transition state in the aqueous cleavage of the Ge-H bond of GeH(GeH3)2-H (a cluster model of germanium) by H3PO4, 3 further explicit waters, etchant at 1 mol/L, direct path with no adduct; at this point: Ge-O forms, Ge-H breaks and 3 H transfers
functional: ωB97M-V/SMD//B3LYP-D4
WBI of the Ge–H bond to the leaving group: 0.41
IAO net charge q(Ge) of the central atom: 0.35 e
intrinsic atomic orbital (IAO) charge of the departing hydrogen: -0.17 e
WBI of the forming Ge–O bond: 0.25